First-principles data

crystal & symmetry & case & functional & remark & formation energy [eV per atom] \\
\hline
Sc$_3$InSe$_3$S$_3$ & R3, #146 & 1/1 superlattice & PET-OMat-S (machine-learned potential) & - & -1.4 \\
Pd2TeSeS2 & P21 & 2 + 2 superlattice & DFT-LDA & doubtful: it includes the strain energy of another functional's geometry & -0.3 \\
Li$_2$AgSb & F-43m, #216 & - & LAK & doubtful: it includes the strain energy of another functional's geometry & -0.4 \\
Sc3Hf & P21/m & - & DFT-LDA & doubtful: it includes the strain energy of another functional's geometry & 0.1 \\
cubic perovskite CaNbO$_3$ & - & - & r2SCAN meta-GGA & - & -3.0 \\
BiInAs2 & R3m & - & HSE06 hybrid DFT & doubtful: it includes the strain energy of another functional's geometry & 0.1 \\
Ti$_3$Sb & Cmcm, #63 & - & HSE06 hybrid DFT & doubtful: it includes the strain energy of another functional's geometry & -0.4 \\
BaSrS$_6$ & Pc, #7 & 2/2 superlattice & PET-MAD-S 1.6 (machine-learned potential) & - & -1.3 \\
Na$_2$SrSeS & P3m1, #156 & 1/1 superlattice & SOGGA & - & -1.4 \\
K$_2$ZrTiO$_6$ & Cm, #8 & 1/1 superlattice & GGA-PBEsol & - & -2.5 \\
KBaSb & P63/mmc & - & r2SCAN meta-GGA & - & -1.0 \\
LaPdAl2 & Cmcm & - & r2SCAN meta-GGA & - & -0.8 \\
Sc3BiSeS & Pmmm & 1 + 1 superlattice & r2SCAN meta-GGA & - & -1.5 \\
NaCuMnTeSe & P3m1, #156 & 2/2 superlattice & SevenNet-0 (machine-learned potential) & - & -0.5 \\
Sc$_4$Ir$_2$CoNi & R-3m, #166 & 2/2 superlattice & HSE06 hybrid DFT & - & -0.8 \\
AgLaPd$_2$Al$_2$ & P-3m1, #164 & - & r²SCAN+SOC & - & -0.7 \\